amorphous In-Ga-Zn-O (In:Ga:Zn = 5:1:3), O atom (bonded to 2 In, 1 Ga and 1 Zn; 2.94 Å from the defect) at an O vacancy holding one H (charge +1; as H on metal; the missing O was bonded to 1 Ga and 2 Zn; nearest metals Ga at 1.8 Å, Zn at 2.0 Å, Zn at 2.3 Å, Zn at 2.9 Å and Zn at 3.2 Å) | HSE06 on r2SCAN geometries (remark: such values missed their lab check; a learned potential made the glass) | ¹⁷O quadrupolar coupling constant C_Q 2.15 MHz
amorphous GaZnO_x (Ga/Zn = 5/1), O atom (bonded to 3 Ga at 1.85 to 1.96 Å), quenched sample no. 2, free of defects | DFT-r2SCAN (remark: such values missed their lab check; a learned potential made the glass) | ¹⁷O quadrupolar coupling constant C_Q 5.65 MHz | electric-field-gradient (EFG) asymmetry η 0.31